- bare Co(0001), surface Co atom (bonded to 9 Co, and to 2 C and Ru of the adsorbate; 0.1 Å above the adsorbate-free surface's top heavy atom) beside intact adsorbed tricarbonyl(1,3-cyclohexadiene)ruthenium, coverage 1.19 per nm²: r2SCAN on r2SCAN+rVV10 geometries Q_Bader of Co (ground state) 0.16 e, Bader atomic charge q(Co) in the core-hole final state, hole charge counted 0.06 e, on-site spin magnetic moment μs of Co (ground state, no core hole) 1.46 μ_B, spin moment on the cobalt atom in the core-hole final state 0.31 μ_B